## gas-phase dissociative electron attachment e⁻ + MoF5(NHMe) → MoF4(NHMe) + F⁻
ωB97M-V//ωB97X-D3(BJ) results
remark: not checked against measurements
thermochemical reaction threshold ΔE(0 K): -0.23 eV

## aqueous-phase Si–Si bond scission by water (aided by HF) in the Si(OH)3-SiH3 cluster model of Si, 3 further explicit waters, etchant at 1 mol/L, an alternative to the lowest path found, associative path
ωB97M-V/SMD//B3LYP-D4 results
remark: this method missed its lab check; a structure keeps a stray imaginary mode
Gibbs energy of activation at 25 °C taken as the largest increase from the reactants or any preceding minimum: 111.2 kJ mol⁻¹

## zinc-blende BP (F-43m), Cl on P's site, charge +2, no free-carrier scattering, 1e20 defects/cm³
r2SCAN + T-matrix and Boltzmann transport results
remark: this method missed its lab check on dopants that give free carriers
kL (T = 200 K): 266 W/mK
kL (T = 400 K): 131 W/mK
kL (T = 600 K): 93.9 W/mK

## Al(CH3CH(CH2)CH3)Cl2 adsorbate on CoAl(110) with mixed Al/Co termination
detailed balance with unit sticking on r2SCAN+rVV10//rev-vdW-DF2 results
remark: the same calculation in rev-vdW-DF2 missed its lab check on binding energies; some starts fell apart, so it may be short-lived; the slab's lower magnetic state isn't used
log10 of the rate constant for desorption in s⁻¹ at 200 °C: -5.0
log10 of the rate constant for desorption in s⁻¹ at 300 °C: -1.1
log10 of the rate constant for desorption in s⁻¹ at 400 °C: 1.7

## gas-phase dissociative ionization e⁻ + tBuBr → CH3CBrCH3 + CH3⁺ + 2 e⁻, parent molecule: tert-butyl bromide
r2SCAN-D4//ωB97X-D3(BJ) results
thermochemical reaction threshold ΔE(0 K): 13.45 eV

## the reaction NH* → H* + N* on Co/Si-terminated CoSi2(110)
rev-vdW-DF2 results
remark: not checked against measurements
reaction energy E_rxn, non-interacting separate adsorbates: 0.90 eV

## amorphous In-Ga-Zn-O (In:Ga:Zn = 4:2:3), O atom (neighbours Ga at 1.89 Å (which has 4 O), Ga at 2.11 Å (5 O), In at 2.16 Å (5 O), Zn at 2.17 Å (4 O); 1.68 Å from the defect) at an O vacancy (charge +2; the missing O was bonded to 1 In, 1 Ga and 1 Zn; nearest metals Zn at 2.0 Å, Ga at 2.5 Å, In at 2.5 Å, Zn at 3.2 Å and Ga at 3.6 Å)
LAK ΔSCF on r2SCAN geometries results
remark: not checked against measurements; a learned potential made the glass; without the cell's charged background, about 0.2 eV higher per unit of positive charge
O 1s XPS binding energy shift vs. the mean over O atoms in the defect-free film: 1.36 eV

## Ru(dmpd)2 adsorbed on Ru(0001) precovered with 5.0 H per nm², 1.59 nm² cell, dmpd: 2,4-dimethylpentadienyl
optB88-vdW//rev-vdW-DF2 results
remark: the same calculation in rev-vdW-DF2 missed its lab check on clean surfaces; the search may have missed a lower arrangement of the layer
surface binding energy of the adsorbate, Eb (negative if bound): -0.94 eV
coverage-induced change in adsorption energy from the clean surface (positive if weaker): 0.17 eV

## tetragonal Hf0.5Zr0.5O2 (P42/nmc), clamped to the polar phase's (001) plane at 0% biaxial strain, in its own lowest orientation, one quasi-random Hf16Zr16O64 cell
r2SCAN+rVV10 results
remark: not checked against measurements
average high-frequency dielectric constant ε∞: 4.91

## amorphous In-Ga-Zn-O (In:Ga:Zn = 2:2:1), O atom (bonded to 3 Ga; 2.76 Å from the defect) at interstitial H (charge -1; as a hydroxyl; nearest metals Zn at 2.3 Å, Zn at 2.4 Å, Ga at 2.7 Å, Zn at 2.7 Å and Ga at 2.7 Å)
LAK on r2SCAN geometries results
remark: such values missed their lab check; a learned potential made the glass; the structure isn't a minimum in HSE06; metals trap two of the electrons, and in HSE06 such forms are almost never as stable as charge +1
nuclear quadrupole coupling constant C_Q of ¹⁷O: 4.43 MHz

## gas-phase reaction Si(CH3)2(N(CH3)2)2 + HOSiH2OSiH2OH → Si(CH3)2(N(CH3)2)(OSiH2OSiH2OH) + HN(CH3)2, path: proton relay through the neighboring OH; second reactant: a molecular model of a pair of neighbouring silanols; surface modeled: silica
transition-state theory with Eckart tunneling on ωB97M-V//ωB97X-D3(BJ) results
remark: not checked against measurements; the direct proton transfer may be lower; a far lower saddle may exist
decadic logarithm of the fraction of reactive collisions in the infinite-pressure limit at 100 °C: -19.7
decadic logarithm of the fraction of reactive collisions in the infinite-pressure limit at 200 °C: -17.6
decadic logarithm of the fraction of reactive collisions in the infinite-pressure limit at 300 °C: -16.2
decadic logarithm of the fraction of reactive collisions in the infinite-pressure limit at 400 °C: -15.2

## the gas-phase addition RuO4 + CH3OH → RuO3(CH3O)(OH)
transition-state theory with Eckart tunneling on ωB97M-V//ωB97X-D3(BJ) results
remark: not checked against measurements; may be far slower at low pressure
log10(k∞/cm³ molecule⁻¹ s⁻¹) at 100 °C: -30.1
log10(k∞/cm³ molecule⁻¹ s⁻¹) at 200 °C: -26.6
log10(k∞/cm³ molecule⁻¹ s⁻¹) at 300 °C: -24.3
log10(k∞/cm³ molecule⁻¹ s⁻¹) at 400 °C: -22.7

## a-Al2O3 on a-InGaZn4O7, Zn atom (bonded to 3 O at 1.86 to 1.94 Å; 3.4 Å from the defect's centre; 1.8 Å into the amorphous InGaZn4O7 from the interface) at an O vacancy with 2 N in place of 2 O beside it (charge +2; 1.2 Å into the amorphous Al2O3 from the interface) in a stack
PBEsol ΔSCF on HSE06 geometries results
remark: atoms' shifts narrowly missed their lab check; one small model of the interface; includes a wider rearrangement of the stack
Zn 2p XPS peak shift toward higher binding energy from the average position inside the amorphous InGaZn4O7 before the defect is introduced: 0.75 eV
zinc 2p chemical shift excluding final-state screening, referred to the average photoemission line inside the amorphous InGaZn4O7 film without the defect: 0.85 eV
Zn 2p final-state shift, referenced to the mean peak position in the interior of the pristine amorphous InGaZn4O7: -0.10 eV

## clean TiN(100) versus amorphous SiO2 with a surface OH density of 4.1 per nm², initial uptake of HfCl4 after the inhibitor butanethiol (100 Pa; a full layer wherever it stays), precursor at 10 Pa
transition-state theory on rev-vdW-DF2//r2SCAN+rVV10 (no better than guessing on published processes) results
remark: this method missed its lab check on sticking probabilities; first steps on ideal surfaces, not a film's selectivity; one patch of a glass that a learned potential made; the slab has a lower form; this approach missed its lab check on selectivity; uptake on TiN(100) is rough
log10 of the uptake rate ratio, TiN(100) versus SiO2, 150 °C: -34.4
log10 of the uptake rate ratio, TiN(100) versus SiO2, 250 °C: -28.4
log10 of the uptake rate ratio, TiN(100) versus SiO2, 350 °C: -24.6

## amorphous MoO3 with 4.1 OH per nm² (a model of molybdenum's native oxide), reaction [C2H3O2]* + HfCl4 → Cl* + [C2H3O2]HfCl3* at a full inhibitor layer of acetic acid (bound by AcOH + OH* → C2H3O2* + H2O; 4.1 per nm²), 1.46 nm² cell
HSE06-D3(BJ)//r2SCAN+rVV10 results
remark: not checked against measurements; a surface atom is drawn up, over an unknown barrier; in the adsorbed product the ligand only bridges to the surface; one patch of a glass that a learned potential made; other bonds change too; the reference layer relaxed to a lower form
ΔE, separated reactants → adsorbed products: -0.93 eV

## Si dangling bond (backed by two Si and one O) near the interface of SiO2 on Si(001) (model 3), 0.7 Å into the Si from interface 2, total charge 0, reaction: Si• + HF → Si-F + H
LC-ωPBE results
remark: one path at one site in one model; the released atom ends up bonded, not free; not checked against measurements
EIS relative to neutral DB + HF(g): 0.47 eV
relative energy of the final state (zero: separated neutral dangling bond and HF gas molecule): -0.23 eV
ΔE_rxn (separated reactants → separated products): 0.18 eV

## Gd/Ta co-substituted ZrO2 (monoclinic, P21/c) with cation fractions of 6.25% and 6.25%, respectively, stress-free, one quasi-random Zr28Gd2Ta2O64 cell
DFT-LDA results
remark: not checked against measurements
average high-frequency dielectric constant ε∞: 5.31

## amorphous In-Ga-Zn oxide (In:Ga:Zn = 1:2:1), O atom (bonded to 1 In, 2 Ga and 1 Zn; 3.80 Å from the defect) at an O vacancy (charge 0; the missing O was bonded to 1 In, 1 Ga and 1 Zn; nearest metals Ga at 1.6 Å, Zn at 1.8 Å, In at 2.0 Å, Zn at 3.4 Å and Ga at 3.5 Å)
r2SCAN meta-GGA results
remark: such values missed their lab check; a learned potential made the glass
nuclear quadrupole coupling constant C_Q of ¹⁷O: 4.27 MHz
ηQ: 0.41

## SiO2 on 4H-SiC(0001) and (000-1) (model 4), Si atom (bonded to 4 O at 1.63 to 1.64 Å; 5.1 Å into the amorphous SiO2 from the interface at the Si face (0001) of 4H-SiC) in a stack
HSE06 hybrid DFT results
remark: one small model of the interface
IAO-derived net atomic charge q(Si) in the ground state: 1.85 e

## methylated amorphous SiO2 (a model of SiOCH), with 2.8 Si-CH3 and 1.4 OH per nm², reaction O-H* + Ru(PhEt)(Et-chd) → O-Ru(PhEt)(Et-chd·H)* (Ru(PhEt)(Et-chd) = (1-ethyl-1,4-cyclohexadiene)(ethylbenzene)ruthenium) at a full inhibitor layer of acetic acid (bound by AcOH + OH* → C2H3O2* + H2O; 0.7 per nm²), 1.45 nm² cell
ωB97M-V//r2SCAN+rVV10 results
remark: not checked against measurements; crowded by its periodic images; one patch of a glass that a learned potential made; the slab may have a lower form
activation energy from the adsorbed state: 1.94 eV

## the second transition state in the aqueous cleavage of the Si-O bond of Si(OH)3-OZr(OH)3 (a cluster model of a silicate of Zr) by F⁻, 3 further explicit waters, etchant at 1 mol/L, associative path; at this point: Si-O breaks
ωB97M-V/SMD//B3LYP-D4 results
WBI(Si–O_leaving): 0.24
intrinsic atomic orbital (IAO) charge on the Si center: 1.93 e
leaving-oxygen IAO charge: -0.85 e

## clean Mo(110) compared with amorphous HfO2 with an OH density of 6.7 nm⁻², initial uptake of MoCl5 after the inhibitor (dimethylamino)trimethylsilane (100 Pa; a full layer wherever it stays), precursor at 10 Pa
transition-state theory on optB88-vdW//r2SCAN+rVV10 (no better than guessing on published processes) results
remark: r2SCAN+rVV10 missed its lab check on sticking probabilities; first steps on ideal surfaces, not a film's selectivity; one patch of a glass that a learned potential made; this approach missed its lab check on selectivity; uptake on Mo(110) may be too high
log10 of the Mo(110)/HfO2 uptake rate ratio at 250 °C: 4.5

## La in place of Hf paired with a vacancy of O at the 180° domain wall on (010) in polar orthorhombic (Pca21) HfO2, with the tetragonal pattern reversed and the polar layers in register, which is locally Pbca, charge +1, defect at (0, 0, 0) and (-0.25, -0.25, -0.25) of the non-polar parent's cell, 3-fold O site, one defect per 53 Å² of wall, wall moving with oxygen crossing the cation plane
PBEsol on r2SCAN+rVV10 geometries results
remark: not checked against measurements
energy barrier for moving the defect-free domain wall over the same wall area: 0.806 eV

## dissociative attachment (e + GaBr → Ga + Br⁻, gas phase)
PBE0-D3(BJ)//ωB97X-D3(BJ) results
remark: not checked against measurements
thermochemical reaction threshold ΔE(0 K): 0.91 eV